First-principles data

rev-vdW-DF2//r²SCAN+rVV10 gives the reaction SiCl3* → SiCl2* + Cl* (decomposition of an adsorbed fragment; the group's Cl moves to a surface Ge atom that is bonded to its site, and its Si atom bonds to a surface Ge atom that is bonded to its site) at neighbouring atoms of two dimers in one row (Ge-SiCl3 and Ge-Cl) on otherwise clean Ge(001)-2×1 (2.56 nm² cell) (remark: not checked against measurements; a state with two lone dangling bonds may have a lower, spin-polarized form) a reaction energy of 0.56 eV. r²SCAN+rVV10 gives the reaction ZrI4* → ZrI4(g) at the added Zr atom (originally bonded to 6 F) on β-ZrF4(100) decorated with a single ZrF4 unit (1.54 nm² cell) (remark: not checked against measurements) a desorption energy of the etch product of 1.14 eV. HSE06 hybrid DFT gives a near-interface V_Ga at SiO2/GaN(1-100) (0.6 Å into the GaN from interface 2, at a site bonded to 3 N + 1 O) (remark: one site in one model; this method missed its lab check) an isotropic N-14 hyperfine coupling of the atom with the most spin (charge state 0) of 31.3 MHz. harmonic transition-state theory on rev-vdW-DF2 gives the surface step SiH3CH3* → CH3* + SiH3* on Si-terminated tetragonal MoSi2(112) with a preadsorbed Br coverage of 6.5 nm⁻² (1.24 nm² cell) (remark: this method missed its lab check on clean surfaces' barriers; the surface itself rearranges; the layer has a lower arrangement that the search missed; the layer rearranges into a higher form than its reference, and a lower one may exist) a log10 of the forward rate constant in s⁻¹ (200 °C) of -14.3, a log10 of the forward rate constant in s⁻¹ (300 °C) of -10.0 and a log10 of the forward rate constant in s⁻¹ (400 °C) of -6.9. HISS predicts that an O vacancy in the interfacial region between Al2O3 and the In-terminated InP(001) substrate (1.1 Å into the amorphous Al2O3 from interface 1, the upper cation-terminated (001) face of InP against Al2O3, at a site bonded to 2 Al + 1 In) (remark: one site in one model; shallow levels aren't counted; a lower structure may be missing) has a stable charge with the Fermi level at the VBM of InP of 2 e and a stable charge with the Fermi level at the CBM of InP of 0.00 e. r2SCAN meta-GGA predicts that the rhenium–nitrogen complex (Re_Mo–N_S) in 2H-molybdenum disulfide (2H polytype, at the measured lattice, charge 0, Cs symmetry, local vibrational mode: the 2nd highest of 4) has a harmonic wavenumber of 561 cm-1 and a harmonic wavenumber (¹⁵N in place of ¹⁴N at the defect's N) of 544 cm-1. PBEsol ΔSCF on r²SCAN+rVV10 geometries predicts that a surface N atom (bonded to 2 Si, and to Si of the adsorbate; 0.3 Å below the adsorbate-free surface's top heavy atom) beside reacted trisilylamine (split into H6NSi3 (on N and Si) and 3 × H (on Si)) on adsorbate-free β-Si3N4(0001) (coverage 0.67 per nm²) (remark: its lab check passed, but had no case like this; the surface is metastable, as it has a lower form; other products may be lower) has a core-level N 1s binding energy (from the vacuum level of the adsorbate-free surface, calibrated to one measured line) of 403.64 eV and a core-level N 1s binding-energy shift (relative to the substrate's own line) of 0.82 eV. transition-state theory with Eckart tunneling on PW6B95-D3(BJ)//ωB97X-D3(BJ) predicts that the gas-phase protolysis Sn(CH3)3F + HF → Sn(CH3)2F2 + CH4 (remark: the same calculation in ωB97M-V missed its lab check on rates) has a log10 of the rate constant in cm³ molecule⁻¹ s⁻¹ (100 °C, high-pressure limit) of -23.1, a log10 of the rate constant in cm³ molecule⁻¹ s⁻¹ (200 °C, high-pressure limit) of -21.0, a log10 of the rate constant in cm³ molecule⁻¹ s⁻¹ (300 °C, high-pressure limit) of -19.6 and a log10 of the rate constant in cm³ molecule⁻¹ s⁻¹ (400 °C, high-pressure limit) of -18.6. RPBE on r²SCAN geometries gives rhodium in an interstitial position in Ta2AlC [P6_3/mmc] (remark: not checked against measurements) a solution energy (against bulk Rh) of 0.28 eV. LAK on r²SCAN geometries gives a Ga atom (bonded to 4 O; to 5 O without the defect; 3.96 Å from the defect) at an O vacancy (charge +2; the missing O was bonded to 4 Zn; nearest metals Zn at 1.9 Å, Zn at 2.0 Å, Zn at 2.2 Å, Zn at 2.5 Å and Zn at 3.4 Å) in non-crystalline In–Ga–Zn oxide with [In]:[Ga]:[Zn] = 1:1:4 (remark: such values missed their lab check; a learned potential made the glass; includes a lasting rearrangement of the glass) a quadrupole coupling C_Q of ⁷¹Ga of -18.2 MHz. r²SCAN+rVV10//rev-vdW-DF2 predicts that cleavage of one Mo–(CH3)3CN bond in adsorbed Mo((CH3)3CN)2(N(CH3)2)2 to give Mo((CH3)3CN)(N(CH3)2)2* + (CH3)3CN* on the Mo(110) slab precovered by 5.7 CH3 species per nm² (1.75 nm² cell) (remark: the same calculation in rev-vdW-DF2 missed its lab check on clean surfaces' barriers; getting through the layer probably has a higher barrier) has an activation barrier from the adsorbed reactant of 0.44 eV and an energy of the transition state relative to the gas-phase reactant of -0.54 eV. r2SCAN meta-GGA predicts that an O atom (bonded to 2 Ga and 2 Zn; 2.64 Å from the defect) at interstitial H (charge -1; as H on metal; nearest metals Zn at 1.7 Å, Zn at 1.9 Å, In at 2.3 Å, Ga at 2.4 Å and Zn at 3.1 Å) in non-crystalline In–Ga–Zn oxide with [In]:[Ga]:[Zn] = 5:1:3 (remark: not checked against measurements; a learned potential made the glass; usually not the lowest form at this charge; without the cell's charged background, about 0.2 eV higher per unit of positive charge; with the core hole its sign may differ) has an initial-state O 1s binding-energy shift (relative to its element's mean in the defect-free film) of 0.36 eV and an initial-state O 1s binding-energy shift (relative to the same atom without the defect) of -0.04 eV. HSE06 ΔSCF on r²SCAN geometries gives an O atom (neighbours Ga at 1.84 Å (which has 4 O), Zn at 1.88 Å (4 O), Zn at 1.94 Å (3 O); 2.67 Å from the defect) at an O vacancy holding one H (charge -1; as H on metal; the missing O was bonded to 2 In and 1 Ga; nearest metals Zn at 1.6 Å, Ga at 1.7 Å, In at 2.3 Å, In at 2.5 Å and In at 3.7 Å) in amorphous In-Ga-Zn oxide (In:Ga:Zn = 1:2:1) (remark: not checked against measurements; a learned potential made the glass; metals trap two of the electrons, and in HSE06 such forms are almost never as stable as charge +1; without the cell's charged background, about 0.2 eV higher per unit of positive charge) a core-level O 1s binding-energy shift (relative to its element's mean in the defect-free film) of -0.52 eV. r²SCAN-D4//ωB97X-D3(BJ) predicts that the gas-phase ligand-exchange reaction Al(CH3)2Cl + SnCl4 → Al(CH3)Cl2 + Sn(CH3)Cl3 (remark: not checked against measurements) has a reaction enthalpy at 298 K of -88.5 kJ/mol. optB86b-vdW predicts that monolayer PtSSe on monolayer PtS2, Se-Pt-S from the bottom, in AbC BcA stacking (sites lettered from the bottom, anions in capitals, strained to a common lattice) (remark: not checked against measurements; sensitive to the choice of valence shells) has an energy relative to AbC AbC stacking of 29.13 meV per unit cell and an interlayer spacing between the facing atomic planes of 3.050 Å. HISS predicts that a •N≡Ga3 dangling bond with an added H, near the interface of HfO2 on GaN(0001) (1.3 Å into the GaN from interface 2, the N face, (000-1), of GaN against HfO2) (remark: one site in one model; the defect moves or rebonds away from this site; a lower structure may be missing; not checked against measurements) has a binding energy (positive if bound) relative to a free H atom (Fermi level at the VBM of GaN) of 3.00 eV. RPBE//r²SCAN+rVV10 predicts that the etch step (*O)2SiF2 + CF3(g) → (*O)SiF2• + *OCF3 (CF3• breaking the Si-O back bond, from the O side; once the site has reacted with 1 HF) on non-crystalline SiO2 with 4.1 F atoms per square nanometre (at a site where one Si atom starts bonded to F at 1.56, F at 1.57, O at 1.60, O at 1.60 Å, 1.45 nm² cell) (remark: not checked against measurements; a structure isn't fully relaxed; one patch of a glass that a learned potential made; one site of one small amorphous model; the surface is metastable, as it has a lower form) has an adsorption energy before reaction (negative if bound) of 0.27 eV and a reaction energy (from the separated reactants to the product) of 1.62 eV. r2SCAN meta-GGA predicts that c-SrTiO3:Hf (Pm-3m) with Hf_Ti on 12.5% of Ti sites, 2.1×10²¹ cm⁻³ (periodic array of neutral dopants, at the undoped r2SCAN lattice, no spin-orbit coupling) (remark: not checked against measurements; forms that distort the whole host were lower) has a number of free carriers per dopant in the host's bands of 0.00. HSE06 hybrid DFT gives Cd on Ga's site next to Sn on Ga's site in wurtzite GaN [P63mc] (charge +1, spin 1/2, about Cs symmetry, nucleus: Ga with 4 N at 1.92 to 1.98 Å, 5.2 Å from the atom with the most spin, mean of 2 alike) (remark: the isotropic part lacks core polarization) an isotropic ⁶⁹Ga hyperfine coupling a of -14.1 MHz and an axial ⁶⁹Ga hyperfine coupling b (A∥ = a + 2b) of 2.48 MHz. RPBE//r²SCAN+rVV10 predicts that the reaction Mn* + 2 Cl* + N2H4(g) → Mn vacancy + MnCl2(N2H4)(g) at a top Mn atom (originally bonded to 5 Cl) on MnCl2 (10-14) surface (1.58 nm² cell) (remark: not checked against measurements) has an overall reaction energy per atom removed of 0.28 eV. r²SCAN with a full core hole gives an O atom (neighbours Ga at 1.91 Å (which has 5 O), Zn at 2.01 Å (4 O), Zn at 2.03 Å (4 O), Zn at 2.19 Å (5 O)) in amorphous InGaZnO4 of low density (5.53 g/cm³) (defect-free, quenched sample 5, 1 eV broadening, energy scale calibrated to ZnO's measured peak) (remark: not checked against measurements; a learned potential made the glass) a peak cross-section of the O K-edge absorption (1st of 4 peaks) of 1.15 Mb, a peak cross-section of the O K-edge absorption (2nd of 4 peaks) of 0.96 Mb, a peak cross-section of the O K-edge absorption (3rd of 4 peaks) of 0.53 Mb and a peak cross-section of the O K-edge absorption (4th of 4 peaks) of 0.40 Mb. r2SCAN meta-GGA gives diffusion of the Ir vacancy along the Σ3 (111)[1-10] symmetric tilt grain boundary in CsCl-type IrAl (remark: not checked against measurements) a segregation energy from the same defect in bulk IrAl (negative if bound) of 1.36 eV. HSE06 (relaxed in HSE06) predicts that interstitial H in amorphous Ga-Sn-O with an Ga/Sn atomic ratio of 1/1 (mean over sites, Fermi level at the conduction band minimum, against ½H2) (remark: a learned potential made the glass; not checked against measurements; some of its traps are shallow in r2SCAN, and may ionise in a larger cell) has a formation energy (charge -1) of -0.01 eV. ωB97X-D3(BJ) gives the reactant complex of the gas-phase ligand exchange Rh(EtCp)(CO)2 + Al(CH3)3 → Rh(CH3)(CO)2 + Al(EtCp)(CH3)2 (singlet) a Rh-C distance (bond that the reaction breaks) of 2.21 Å, a Rh-C Mayer bond order (bond that the reaction breaks) of 1.84, a Al-C distance (bond that the reaction breaks) of 1.98 Å, a Al-C Mayer bond order (bond that the reaction breaks) of 1.06, a Rh-C distance (bond that the reaction forms) of 3.65 Å and a Rh-C Mayer bond order (bond that the reaction forms) of 0.00. optB88-vdW//rev-vdW-DF2 predicts that the reaction 1/3 [CuI]3(g) + SiH(CH3)3(g) → Cu(s) + SiI(CH3)3(g) + 1/2 H2(g) (remark: this method missed its lab check, putting depositions too far uphill) has an electronic reaction energy of -0.74 eV, a reaction free energy with each gas at 1 bar (200 °C) of -0.73 eV, a reaction free energy with each gas at 1 bar (300 °C) of -0.72 eV and a reaction free energy with each gas at 1 bar (400 °C) of -0.72 eV. transition-state theory on PBEsol with r²SCAN+rVV10's prefactor predicts that an adsorbed Al monomer at a type-B step (triangular microfacet) on Mg(0001) (remark: the same calculation in r2SCAN+rVV10 missed its lab check on barriers; the adatom is metastable, as it's lower once it enters or rearranges the surface; the prefactor is assumed, and may be tenfold off; only a scale, as the barrier is under 3 kT) has a rate per path of descending the step by exchange (25 °C) of 1.3e+12 s⁻¹, a rate per path of descending the step by exchange (100 °C) of 1.5e+12 s⁻¹, a rate per path of descending the step by exchange (250 °C) of 1.6e+12 s⁻¹ and a rate per path of descending the step by exchange (400 °C) of 1.7e+12 s⁻¹. r2SCAN meta-GGA predicts that Sb at an Ti site in a-Ti42Si8N50 (mean over sites) (remark: not checked against measurements; a learned potential made the glass) has a substitution energy (against bulk Sb and bulk Ti) of 4.58 eV. PBEsol on r²SCAN geometries gives the B primary knock-on atom (PKA) in BN (boron nitride) [F-43m] (bonded to 4 N, 184-atom cell at 0 K, kicked along [-1 1 0.2], 43° from pointing at a bonded neighbour, on a line that passes 0.3 Å from the B atom 2.5 Å ahead, one trajectory after a recoil of 117 eV) (remark: not checked against measurements) an energy stored in the relaxed damage of 28.96 eV. r²SCAN+rVV10//rev-vdW-DF2 gives the reaction SiHOCH(CH3)2* → CH3CH(CH3)O* + SiH* on Si/Ti-terminated Ti5Si3(0001) (remark: the same calculation in rev-vdW-DF2 missed its lab check; run without spin, with rev-vdW-DF2's change with spin added; the program warned about an electronic state; the barrier may be too low, as DFT didn't follow the whole path) an activation barrier from the adsorbed reactant of 0.46 eV. r2SCAN meta-GGA gives an O atom (bonded to 1 In and 2 Ga; 3.22 Å from the defect) at interstitial H (charge -1; as H on metal; nearest metals In at 1.8 Å, Ga at 1.9 Å, Ga at 2.6 Å, In at 2.7 Å and Ga at 3.2 Å) in amorphous indium gallium oxide with an atomic In:Ga ratio of 1:2 (remark: such values missed their lab check; a learned potential made the glass; usually not the lowest form at this charge) a quadrupole coupling C_Q of ¹⁷O of 4.03 MHz and a field-gradient asymmetry η of 0.80. PBEsol on HSE06 geometries predicts that Hf on Al's site next to Zn on Al's site in α-Al2O3 [R-3c] (charge +1, spin 1/2, about C1 symmetry, nucleus: Zn with 6 O at 1.91 to 2.19 Å, part of the defect, 1.95 Å from the atom with the most spin) (remark: HSE06, which gave the structure, may spread the hole too far; the isotropic part lacks core polarization) has an isotropic ⁶⁷Zn hyperfine coupling a of -27.5 MHz and an axial ⁶⁷Zn hyperfine coupling b (A∥ = a + 2b) of 13.6 MHz. PBEsol on HSE06 geometries predicts that platinum substituting for titanium in rutile (titanium dioxide) (charge +2, spin 1, about C1 symmetry, nucleus: O with 3 Ti at 1.91 to 2.00 Å, 2.77 Å from the atom with the most spin, mean of 2 alike) has an isotropic ¹⁷O hyperfine coupling a of -0.79 MHz, an axial ¹⁷O hyperfine coupling b (A∥ = a + 2b) of -1.74 MHz and a net spin on the atom (in its Voronoi cell) of 0.021 electrons.